Compound, Symmetry, Theory, Result
Rb4CdPu3O12, No. 229, DFT-r2SCAN, average volume per atom 15.7 Å^3/atom
K4NpPu3O12, No. 12, DFT-r2SCAN, net spin moment 0.45 μB per atom
C4H3Cl4O4Rb, No. 2, r2SCAN+rVV10, elastic tensor component C11 28.2 GPa; elastic tensor component C12 8.9 GPa; elastic tensor component C13 6.7 GPa; elastic tensor component C22 25.0 GPa; elastic tensor component C23 8.5 GPa; elastic tensor component C33 27.4 GPa
TaMoCo6, No. 187, DFT-r2SCAN, density of states at the Fermi level with spin-orbit coupling 0.57 per eV per atom